- UCo2Ni2In (space group P-4m2): DFT (LDA) theoretical band gap 0.00 eV
- ordered La₂Zr₁.₅Ti₀.₅BiSb (space group C2, #5): DFT-r2SCAN theoretical band gap 0.00 eV
- NiTa₇ (space group Im-3m, #229), (110) in-plane biaxial strain of +2.25%: DFT-PBEsol theoretical band gap 0.00 eV
- C₆H₄S₄ (space group P2₁/c, #14), at p = 6 GPa: optB88-vdW theoretical band gap 0.78 eV
- Cu₉NiPt₂ (space group Cmmm, #65): DFT-HSE06 theoretical band gap 0.00 eV
- Rh7Au2 (space group P-31m): DFT-HSE06 theoretical band gap 0.00 eV
- BiHfMg₂O₆ (space group R3, #146), (0001) in-plane biaxial strain of -2.4%: DFT (LDA) theoretical band gap 0.00 eV
- SrHfO3 (space group Cmcm), +1% uniaxial strain along [100]: DFT-HSE06 theoretical band gap 4.95 eV; vs experiment: unstrained SrHfO3 (cubic perovskite, Pm-3m): band gap 6.1 eV
- Pd3Pt3Ge8 (space group P2/m), P2/m order with 100% unlike pairs: DFT-r2SCAN theoretical band gap 0.00 eV
- Hf₃Sn₃C₄Ge₂ (space group Pmm2, #25): DFT-PBEsol theoretical band gap 0.00 eV
- NbBiPb₂O₆ (space group C2/m, #12): DFT (LDA) theoretical band gap 1.66 eV
- SnMgO₂ (space group I4mm, #107): HSE06+D3(BJ) theoretical band gap 3.05 eV